PmHg2Te (Cmcm) | r²SCAN+rVV10 | theoretical density 10.35 g/cm³ | energy above the lowest-energy combination of other phases -18 meV atom⁻¹ | DOS at E_F 0.49 per eV per atom
Al2 Ge1 Ni5 (No. 139) | r2SCAN | theoretical density 7.65 g/cm³ | energy above the lowest-energy combination of other phases 60 meV atom⁻¹ | atomisation energy per atom 4.68 eV/atom | DOS at E_F 0.46 per eV per atom
MnSc4S7 (Cm) | r2SCAN | theoretical density 3.33 g/cm³ | energy above the lowest-energy combination of other phases 79 meV atom⁻¹ | atomisation energy per atom 5.28 eV/atom
Nd3 O7 Ta1 (No. 63) | r²SCAN+rVV10 | theoretical density 7.72 g/cm³ | energy above the lowest-energy combination of other phases -32 meV atom⁻¹
Ca2Al3Sn (R-3m) | r2SCAN | theoretical density 3.43 g/cm³ | energy above the lowest-energy combination of other phases 32 meV atom⁻¹ | atomisation energy per atom 3.43 eV/atom | DOS at E_F 0.39 per eV per atom
LiSr2Ge3 (Fmmm) | r²SCAN+rVV10 | theoretical density 4.50 g/cm³ | energy above the lowest-energy combination of other phases -2 meV atom⁻¹ | atomisation energy per atom 3.61 eV/atom | DOS at E_F 0.19 per eV per atom
Ba1 Mg2 O8 P2 (No. 148) | r2SCAN | theoretical density 3.97 g/cm³ | energy above the lowest-energy combination of other phases -12 meV atom⁻¹ | atomisation energy per atom 5.66 eV/atom
Hf1 Se5 (No. 63) | r²SCAN+rVV10 | theoretical density 6.10 g/cm³ | energy above the lowest-energy combination of other phases 29 meV atom⁻¹ | atomisation energy per atom 4.12 eV/atom | DOS at E_F 0.00 per eV per atom
Ba3Zr2S7 (I4/mmm) | r2SCAN | theoretical density 4.20 g/cm³ | energy above the lowest-energy combination of other phases 7 meV atom⁻¹ | atomisation energy per atom 5.37 eV/atom
Ag1 Ba12 Pt5 (No. 12) | r²SCAN+rVV10 | theoretical density 5.55 g/cm³ | energy above the lowest-energy combination of other phases 14 meV atom⁻¹ | atomisation energy per atom 3.94 eV/atom | DOS at E_F 0.55 per eV per atom
HgCrTeO6 (C2/c) | r2SCAN | theoretical density 6.76 g/cm³ | energy above the lowest-energy combination of other phases 12 meV atom⁻¹ | atomisation energy per atom 3.86 eV/atom
Ag2BeGeS4 (I-4) | r2SCAN | theoretical density 4.46 g/cm³ | energy above the lowest-energy combination of other phases -6 meV atom⁻¹ | atomisation energy per atom 3.67 eV/atom